formula; system; functional; remark; segregation energy from a substitutional site in bulk Mo (negative if bound) [eV]
Sn at the Σ19 (116)[1-10] symmetric tilt grain boundary in bcc Mo; substituting on the most open Mo site, one solute atom per 0.61 nm²; r²SCAN; this method missed its lab check; -1.16